Simulation summary

At the PBEsol on r2SCAN geometries level, substitutional aluminum on an tungsten site in a-W2N (averaged over the different sites) (remark: not checked against measurements; a learned potential made the glass; some hops end in hardly any well; sites were chosen for an easy hop of the host's atom) shows a relative activation energy for vacancy hopping vs W (barrier difference less binding) of -0.92 eV. According to r²SCAN, substitutional zirconium on an tungsten site in a-Ni55W45 (averaged over the different sites) (remark: this method missed its lab check; a learned potential made the glass; some hops end in hardly any well; only 1 site gave a value; sites were chosen for an easy hop of the host's atom) has a relative activation energy for vacancy hopping vs W (barrier difference less binding) of -1.02 eV.